paratellurite (tellurium(IV) oxide) was studied in r2SCAN+U+rVV10, where its density ρ equals 6.06 g/cm³. In the lab, it shows a density of 5.9 g/cm³.
Co2O3 (R-3c) was studied in r2SCAN+U+rVV10, where its density ρ equals 6.54 g/cm³ and its energy above the convex hull of competing phases equals 31 meV/atom. Measurements on Co2O3 (hexagonal) find a density of 5.18 g/cm³.